Q: What does r2SCAN meta-GGA give for the barium lanthanum palladium phosphide BaLaPd2P2 in P-3m1, trigonal?
A: The volume is 22.8 Å³/atom.

Task: estimate the vdW-DF-C09 result for Ti2MoRu in Fm-3m (remark: without LO-TO splitting).
Answer: highest zone-center phonon 274 cm-1

Q: What does HSE06 hybrid DFT give for MgZn6Se6Te in R3m (on the lattice of MgCd6Se6Te)?
A: The calculated band gap is 0.90 eV.

In the lab, unstrained Li2O (antifluorite (C1), Fm-3m) shows a refractive index of 1.644 (at 589 nm).
Task: estimate the HSE06+BSE result for antifluorite lithium oxide (+0.8% uniaxial strain along [110]).
Answer: binding energy of the lowest direct exciton 0.970 eV, energy of the lowest bright exciton 6.105 eV and refractive index at 589 nm with excitons 1.834